HSE run on orthorhombic nickel vanadium phosphide Ni2VP3 in Pmc2_1 finished: computed band gap = 0.0 eV
LAK run on TiCoSi in P-62m, Mg substituting for Ti, 16.7% Mg finished: density of states within about 0.4 eV of the Fermi level = 0.563 states/eV per atom
r²SCAN run on LaCo2BP in I4mm, neutral Co vacancy, 25-atom cell, from the pure elements finished: defect formation energy = 1.9 eV
r²SCAN run on rhombohedral niobium gold carbide Nb2AuC in R-3m, cadmium atom occupying a gold lattice site, 1 in every 7 substituted finished: substitution energy = 0.4 eV
GGA-PBEsol run on Pd2Sn in Pnma, Mg substituting for Sn, 1 in 8 finished: density of states within about 0.4 eV of the Fermi level = 0.326 states/eV per atom
rev-vdW-DF2 run on orthorhombic lanthanum palladium antimonide LaPd2Sb2 in Cmme, yttrium atom occupying a lanthanum lattice site, 1 in every 6 substituted finished: density of states within about 0.4 eV of the Fermi level = 0.388 states/eV per atom
r²SCAN run on orthorhombic Sr-Ag-Zn-Al compound Sr2Ag3ZnAl4 in C222, cadmium atom occupying a silver lattice site (4-fold site), 1 in every 9 substituted finished: lattice constant a = 6.303 Å, lattice constant b = 6.309 Å, lattice constant c = 10.99 Å, mean distance from the doped site to its 4 nearest neighbours = 2.713 Å, change in volume per atom = 0.687 %
PBEsol+DMFT run on monoclinic Co-Ni-Pt compound CoNi2Pt2 in C2 finished: computed band gap = 0.0 eV
optB88-vdW run on Ca3PdGa3Ge2 in P31m, neutral Pd-on-Ge antisite, 54-atom cell, from the pure elements (remark: doubtful: it includes the strain energy of another functional's geometry) finished: defect formation energy = -0.4 eV
rev-vdW-DF2 run on tetragonal Ge5C3 in I-42m finished: computed band gap = 0.2 eV
GGA-PBEsol run on chalcopyrite copper gallium ditelluride(110) surface in I-42d, 4.2 Å slab finished: ionization energy = 5.0 eV
HISS run on CoVO4 in C2/m, (001) surface, 17.8 Å film finished: computed smallest direct gap = 3.414 eV
r²SCAN run on monoclinic Sc-Pd-Au compound ScPdAu4(010) surface in C2/m, 4.3 Å slab finished: mean distance to the nearest neighbour = 2.822 Å, distance between the film's outermost nuclei = 2.930 Å, shortest distance between two atoms = 2.822 Å
HSE run on MgLa2Cu3Zn4 in P-4m2, neutral Cu vacancy (5-fold site), 30-atom cell (remark: doubtful: the cells may differ in a second way, such as a distortion that only some of them made, so their differences needn't come from the stated change) finished: density of states within about 0.4 eV of the Fermi level = 0.560 states/eV per atom
TASK run on hexagonal lithium tantalum oxide LiTaO2(11-20) surface in P6_3/mmc, 4.3 Å slab finished: computed smallest direct gap = 0.604 eV
HSE run on Zr6RuInSi in P-6 finished: density of states within about 0.4 eV of the Fermi level = 0.846 states/eV per atom, shear modulus (Hill average) = 48.80 GPa, Young's modulus (Hill average) = 128.1 GPa, highest zone-centre vibration of the computed cell = 304.0 cm⁻¹, energy of mixing from Zr6RuSi2 and Zr6RuIn2 in the P-62m structure = -8.480 meV/atom, Poisson's ratio (Hill average) = 0.312